First-principles data

Calculations on the (110) facet of Au₄Ca₅ (P2₁/c, monoclinic) with r2SCAN yield a surface energy of 0.72 J/m2.
With RPBE, we obtain for the (001) facet of SnZrTe (P4/nmm, tetragonal) an E_ad of H using RPBE of 0.63 eV, an E_ad of N using RPBE of 0.79 eV and a RPBE adsorption energy difference E_ads(H) − E_ads(N) of -0.162 eV.